We ran PET-OMat-S (machine-learned potential) on Rh3IrCr4 in I4/mmm (remark: doubtful: the cell and its end members may not have kept one structure) and found that its mixing energy relative to CrRh and CrIr in the P4/mmm structure is -1.788 meV per atom.